r2SCAN+rVV10 run on amorphous SiO₂ with 4.1 OH per 100 Å² of surface, butanoic acid adsorbed, cell footprint 1.45 nm² (remark: not checked against measurements; one patch of a glass that a learned potential made; the slab has a lower form) finished: molecular adsorption energy (negative if bound) = -1.33 eV
ωB97M-V//r2SCAN+rVV10 run on OH/NH-covered β-Si₃N₄(0001), with 6.0 OH nm⁻² and 6.0 NH nm⁻², HfCl4 adsorbed on a full inhibitor layer of (dimethylamino)trimethylsilane (bound by SiMe3(NMe2) + H* → SiC3H9* + C2H7N; 2.0 per nm²), cell footprint 1.50 nm² (remark: not checked against measurements; the slab has a lower form) finished: molecular adsorption energy (negative if bound) = -0.40 eV